First-principles data

formula & space group & case & method & result \\
\hline
SrScZn2Ga2 & P-3m1 & on the lattice of SrYZn2Ga2 & r²SCAN & density of states within about 0.2 eV of the Fermi level 0.386 states/eV per atom \\
Ba1 Ge1 Pt1 Zn2 & I4mm & - & HSEsol & density of states within about 0.2 eV of the Fermi level 0.351 states/eV per atom \\
Zr5Co & P4/mmm & +3% shear strain between [100] and [001] & r²SCAN & density of states within about 0.2 eV of the Fermi level 1.064 states/eV per atom; energy relative to the unstrained cell 2.735 meV/atom; shear stress 1.396 GPa \\
Co1 Ge1 Si1 & P2$_1$/m & - & r2SCAN-L & density of states within about 0.2 eV of the Fermi level 0.305 states/eV per atom \\
Ag2 C1 V2 & R$\bar{3}$m & - & r2SCAN+D3(BJ)-ATM & density of states within about 0.2 eV of the Fermi level 0.697 states/eV per atom \\
Ge1 Sn1 Sr1 Zn2 & I4mm & - & LAK & density of states within about 0.2 eV of the Fermi level 0.220 states/eV per atom \\
AlW4 & I4/m & - & GGA-PBEsol & density of states within about 0.2 eV of the Fermi level 0.485 states/eV per atom \\
Al6 Hf1 Y1 & P$\bar{6}$m2 & - & r²SCAN & density of states within about 0.2 eV of the Fermi level 0.259 states/eV per atom \\